Simulation summary

WC run on CaGeTe2 [Fd-3m, no. 227] finished: hole effective mass (harmonic mean over directions) = 0.709 m₀
optB88-vdW run on C4Cl6Ge2O4Ru [P2_1/c, no. 14], under 1 GPa pressure (remark: doubtful) finished: hole effective mass (harmonic mean over directions) = 3.831 m₀
mBJ run on potassium peroxide (KO) [Cmce, no. 64], -0.75% axial strain in the [100] direction finished: hole effective mass (harmonic mean over directions) = 7.672 m₀
EV93 run on C2H2N6O4 [P21/c] (remark: doubtful) finished: hole effective mass (harmonic mean over directions) = 7.373 m₀
r2SCAN run on SrGa2PtO6 [R-3, no. 148] finished: hole effective mass (harmonic mean over directions) = 2.310 m₀, median energy of optical transitions = 7.567 eV
r2SCAN run on ordered Sc0.25Al0.75N [R3m, no. 160] (remark: doubtful) finished: hole effective mass (harmonic mean over directions) = 1.032 m₀
TASK run on SrPb3Po4 [Pm-3m, no. 221] (remark: doubtful) finished: hole effective mass (harmonic mean over directions) = 0.164 m₀
r2SCAN run on Au2MgGeS4 [Pmn2_1, no. 31] (remark: doubtful) finished: hole effective mass (harmonic mean over directions) = 0.763 m₀
HSE06+D3 run on C8H20AuF6N4P [C2/m, no. 12], under 3 GPa pressure (remark: doubtful) finished: hole effective mass (harmonic mean over directions) = 2.762 m₀
TASK run on ordered Hg0.25Zn0.75Se [I-42m, no. 121] finished: hole effective mass (harmonic mean over directions) = 0.300 m₀
rev-vdW-DF2 run on ordered Mo0.5W0.5Te2 [P-6m2, no. 187] (remark: doubtful) finished: hole effective mass (harmonic mean over directions) = 1.441 m₀
rVV10 run on C18H10Cl2O2S2 [P-1, no. 2], under 4 GPa pressure (remark: doubtful: the cell isn't fully relaxed) finished: hole effective mass (harmonic mean over directions) = 2.752 m₀